Computed values

Calculations on the reaction O-H* + Ru(EtCp)2 → O-Ru(EtCp)* + EtCpH (Ru(EtCp)2 = bis(ethylcyclopentadienyl)ruthenium) at a full inhibitor layer of butanoic acid (bound by nPrCOOH + OH* → C4H7O2* + H2O; 3.4 per nm²), less one molecule per cell, on amorphous SiO2 with 4.1 OH per nm² (1.45 nm² cell) with r2SCAN+rVV10 (remark: an unconfirmed saddle; one patch of a glass that a learned potential made; the slab has a lower form) yield a H–C distance of the forming or breaking bond in the activated complex of 1.36 Å, a Ru–O distance of the forming or breaking bond in the activated complex of 2.20 Å, an O–H distance of the forming or breaking bond in the activated complex of 1.24 Å, a transition-state Ru···C separation, minimum of 5 reacting pairs of 2.20 Å and a longest of 5 reacting Ru–C distances in the TS geometry of 3.03 Å.

With r2SCAN+rVV10, we obtain for the reaction O-H* + Ru(EtCp)2 → O-Ru(EtCp)* + EtCpH (Ru(EtCp)2 = bis(ethylcyclopentadienyl)ruthenium) at a full inhibitor layer of butylphosphonic acid (bound by BuPO3H2 + OH* → PC4H10O3* + H2O; 3.3 per nm²) on amorphous HfO2 surface with an OH density of 6.7 nm⁻² (1.19 nm² surface unit cell) (remark: one patch of a glass that a learned potential made) a H–C distance of the forming or breaking bond in the activated complex of 1.09 Å, a Ru–O distance of the forming or breaking bond in the activated complex of 2.55 Å, an O–H distance of the forming or breaking bond in the activated complex of 2.30 Å, a transition-state Ru···C separation, minimum of 5 reacting pairs of 2.15 Å and a longest of 5 reacting Ru–C distances in the TS geometry of 2.63 Å.

Calculations on the reaction O-H* + Ru(EtCp)2 → O-Ru(EtCp)* + EtCpH (Ru(EtCp)2 = bis(ethylcyclopentadienyl)ruthenium) at a full inhibitor layer of (dimethylamino)trimethylsilane (bound by SiMe3(NMe2) + H* → SiC3H9* + C2H7N; 2.0 per nm²) on β-Si3N4(0001) slab carrying 6.0 OH and 6.0 NH surface groups per nm² (1.50 nm² surface unit cell) with r2SCAN+rVV10 (remark: an unconfirmed saddle; the slab has a lower form) yield a H–C distance of the forming or breaking bond in the activated complex of 1.10 Å, a Ru–O distance of the forming or breaking bond in the activated complex of 2.83 Å, an O–H distance of the forming or breaking bond in the activated complex of 2.03 Å, a transition-state Ru···C separation, minimum of 5 reacting pairs of 2.16 Å and a longest of 5 reacting Ru–C distances in the TS geometry of 2.55 Å.